DFT results

- Cs2HgSiTe4 (space group C2): r2SCAN+rVV10 formation energy -0.7 eV per atom
- MgSc3Ti9N14 (space group R3): DFT (r2SCAN) formation energy -1.9 eV per atom
- Na2AlNbO5 (space group Cc): DFT (r2SCAN) formation energy -2.8 eV per atom
- BiCdO2Cl (space group Pnma): HSE06+D3 formation energy -1.2 eV per atom
- CdZn3Sb2Te3 (space group P222_1): r2SCAN+rVV10 formation energy -0.3 eV per atom
- MnFe2TcO6 (space group R3): r2SCAN+U formation energy -1.8 eV per atom
- CsPt9CuSiAs2 (space group Amm2): DFT (r2SCAN) formation energy -0.4 eV per atom
- CaCo2Sb2O8 (space group Cmc2_1): r2SCAN+U formation energy -1.8 eV per atom
- BaRh2Ir2Si4 (space group C2/m): SCAN formation energy -0.9 eV per atom
- K2V4O10(SeO3) (space group P1): DFT (r2SCAN) formation energy -2.2 eV per atom
- NiFe2GaTe2 (space group P63/mmc): DFT (r2SCAN) formation energy -0.2 eV per atom
- Y2Zr2O7 (space group P-1): DFT (r2SCAN) formation energy -3.8 eV per atom; vs measured: Y2Zr2O7 (Fm-3m): formation enthalpy = -985.18 kcal/mol (298 K)
- WSi12As6 (space group R-3): DFT (r2SCAN) formation energy 0.3 eV per atom
- LaSmZr2O7 (space group Imma): DFT (r2SCAN) formation energy -3.8 eV per atom
- NaY3Se4 (space group I4/mmm): DFT (r2SCAN) formation energy -2.0 eV per atom
- W2Re2CN (space group P-6m2): DFT (r2SCAN) formation energy -0.2 eV per atom
- ordered Sn0.75Ge0.25S (space group R3): r2SCANh formation energy -0.4 eV per atom
- CsPt9AgGeSb2 (space group Amm2): DFT (r2SCAN) formation energy -0.3 eV per atom
- ZrNbC2 (space group P63/mmc): DFT (r2SCAN) formation energy -0.8 eV per atom
- CaGeN2 (space group Pca2_1): DFT (r2SCAN) formation energy -0.8 eV per atom
- Si2B11As (space group Cm): r2SCAN+rVV10 formation energy -0.1 eV per atom
- Sr3Bi2O6 (space group R3c): r2SCANh formation energy -2.1 eV per atom
- Ti5WO13 (space group C2): hybrid DFT (HSE06) formation energy -2.9 eV per atom
- MgZn2O3 (space group R3m): DFT (r2SCAN) formation energy -2.0 eV per atom
- NaAlTe2 (space group I4/mcm): r2SCAN+rVV10 formation energy -0.8 eV per atom
- Na3Li3Lu4O9 (space group Cm): hybrid DFT (HSE06) formation energy -2.7 eV per atom
- Re8BC (space group P-6m2): DFT (r2SCAN) formation energy -0.1 eV per atom
- Bi8Ni8O23 (space group Pmc2_1): r2SCAN+U formation energy -1.2 eV per atom
- KTiSiO4F (space group Pna2_1): DFT (r2SCAN) formation energy -3.1 eV per atom
- In3Ta2O6 (space group C2/m): r2SCAN+rVV10 formation energy -2.2 eV per atom
- MnGe2O6 (space group Pnnm): hybrid DFT (HSE06) formation energy -1.7 eV per atom
- CaAuSn (space group F-43m): DFT (r2SCAN) formation energy -0.7 eV per atom